DFT results

We ran DD-PBE0 on HSE06 geometries on the N(O)-N(O) complex in monoclinic gallium sesquioxide (charge -1, spin 1/2, on the O site with 3 Ga at a mean 1.87 Å and the O site with 3 Ga at a mean 1.87 Å, about C2h symmetry, nucleus: Ga with 1 N at 1.90 Å and 5 O at 1.97 to 2.15 Å, 1.9 Å from the atom with the most spin, mean of 2 alike) (remark: this charge is never the stable one; the isotropic part lacks core polarization) and found that its ⁶⁹Ga isotropic hyperfine coupling is -83.3 MHz and its b(⁶⁹Ga) (axial hf term, A∥ = a + 2b) is 1.86 MHz.
When N on Ga's site in wurtzite GaN (space group P63mc) (charge +3, spin 1/2, about Cs symmetry, nucleus: Ga with 4 N at 1.93 to 1.97 Å, 4.96 Å from the atom with the most spin) is calculated with PBEsol on HSE06 geometries (remark: rough, as it's sensitive to the k-mesh; the isotropic part lacks core polarization), the ⁶⁹Ga isotropic hyperfine coupling is -6.13 MHz and the b(⁶⁹Ga) (axial hf term, A∥ = a + 2b) is 0.61 MHz.
We ran DFT-HSE06 on the point defect Ga(Al) in alpha-aluminum(III) oxide (charge -1, spin 1/2, about C3 symmetry, nucleus: Ga with 6 O at 2.00 to 2.26 Å, part of the defect and with the most spin) (remark: this charge is never the stable one; the isotropic part lacks core polarization) and found that its ⁶⁹Ga isotropic hyperfine coupling is 9066 MHz and its b(⁶⁹Ga) (axial hf term, A∥ = a + 2b) is 4.59 MHz.
When the Zn(Ga)-Zn(Ga) complex in InGaZnO4 (indium gallium zinc oxide) (space group #10) (Ga and Zn ordered in rows, charge 0, spin 1, about C2h symmetry, nucleus: Ga with 5 O at 1.86 to 2.20 Å, 3.8 Å from the atom with the most spin, mean of 4 alike) is calculated with DD-PBE0 on HSE06 geometries (remark: the isotropic part lacks core polarization), the ⁶⁹Ga isotropic hyperfine coupling is -2.96 MHz and the b(⁶⁹Ga) (axial hf term, A∥ = a + 2b) is 0.21 MHz.
When the point defect Ga(As) in cubic gallium monoarsenide (charge +1, spin 3/2, about Td symmetry, nucleus: Ga with 4 Ga at 2.56 to 2.59 Å, part of the defect and with the most spin) is calculated with PBEsol on HSE06 geometries (remark: the ground state is unsure; the isotropic part lacks core polarization), the ⁶⁹Ga isotropic hyperfine coupling is -31.4 MHz and the b(⁶⁹Ga) (axial hf term, A∥ = a + 2b) is 0.00 MHz.
When the point defect Ga(Si) in β-trisilicon tetranitride (space group #176) (charge 0, spin 1/2, about Cs symmetry, nucleus: Ga with 4 N at 1.85 to 1.95 Å, part of the defect, 1.95 Å from the atom with the most spin) is calculated with r2SCAN on HSE06 geometries (remark: the isotropic part lacks core polarization; in a test radical the isotropic part was over 25% off the all-electron value), the ⁶⁹Ga isotropic hyperfine coupling is -56.5 MHz and the b(⁶⁹Ga) (axial hf term, A∥ = a + 2b) is -1.99 MHz.
When a vacancy of Ga in zinc-blende GaP (space group F-43m) (charge -2, spin 1/2, about C3v symmetry, nucleus: Ga with 4 P at 2.32 to 2.39 Å, 4.48 Å from the atom with the most spin, mean of 6 alike) is calculated with r2SCAN on HSE06 geometries (remark: the isotropic part lacks core polarization; in a test radical the isotropic part was over 25% off the all-electron value), the ⁶⁹Ga isotropic hyperfine coupling is -9.15 MHz and the b(⁶⁹Ga) (axial hf term, A∥ = a + 2b) is -0.30 MHz.